First-principles data

rhombohedral ZnThPN in R3̄m | PBEsol | static k value 25.1
rhombohedral Ni₂KSe₃ in R3̄m | r2SCAN | static k value 15.7
monoclinic Al₂CuGe₂As₅ in C2 | r2SCAN+rVV10 | static k value 15.1
orthorhombic AuCsS in Cmcm | r2SCAN | static k value 8.1
cubic Ti₃Sr₂Ba₂GeO₁₂ in Pn3̄m | r2SCAN | static k value 198.1
Rb3Ta3O6(BO3)2 in P-62m | r2SCAN | static k value 60.6
monoclinic HfC₂N₄ in C2/c | r2SCAN+rVV10 | static k value 11.6
BaLa2O4 in Fd-3m | r2SCAN | static k value 18.3